Calculated properties

Within HSE06+SOC, p-type carriers in CaS$_{4}$Sc$_{2}$ (space group Pnma) is found to have a S at carrier concentration 1e+18 cm⁻³ and T = 600 K of 583 uV/K, a S at carrier concentration 1e+19 cm⁻³ and T = 600 K of 386 uV/K, a S at carrier concentration 1e+20 cm⁻³ and T = 600 K of 198 uV/K and a S at carrier concentration 1e+21 cm⁻³ and T = 600 K of 78 uV/K.
Within HSE06+SOC, p-type carriers in AgGaMg$_{2}$S$_{4}$ (space group I$\bar{4}$2m) is found to have a S at carrier concentration 1e+18 cm⁻³ and T = 600 K of 808 uV/K, a S at carrier concentration 1e+19 cm⁻³ and T = 600 K of 610 uV/K, a S at carrier concentration 1e+20 cm⁻³ and T = 600 K of 412 uV/K and a S at carrier concentration 1e+21 cm⁻³ and T = 600 K of 216 uV/K.
Within HSE06+SOC, p-type carriers in Ag$_{2}$Mg$_{2}$O$_{6}$Te (space group C2/m) is found to have a S at carrier concentration 1e+18 cm⁻³ and T = 600 K of 674 uV/K, a S at carrier concentration 1e+19 cm⁻³ and T = 600 K of 475 uV/K, a S at carrier concentration 1e+20 cm⁻³ and T = 600 K of 280 uV/K and a S at carrier concentration 1e+21 cm⁻³ and T = 600 K of 107 uV/K.
Within r2SCAN+SOC, p-type carriers in Bi$_{4}$SeTe$_{5}$ (space group C2/m) (remark: The undoped crystal's own electrons and holes change the coefficient by 10 μV/K or more up to 10²¹ per cm³ at 300 K, up to 10²¹ at 600 K and up to 10²¹ at 900 K, and the second set's often at heavier doping and lower temperature too. Those values, of which some even have their sign reversed, hang on the overlap, and on giving electrons and holes the same relaxation time. r2SCAN can close a real gap. HSE06 gives these bands no gap) is found to have a S at carrier concentration 1e+18 cm⁻³ and T = 600 K of -29 uV/K, a S at carrier concentration 1e+19 cm⁻³ and T = 600 K of -28 uV/K, a S at carrier concentration 1e+20 cm⁻³ and T = 600 K of -23 uV/K and a S at carrier concentration 1e+21 cm⁻³ and T = 600 K of 20 uV/K.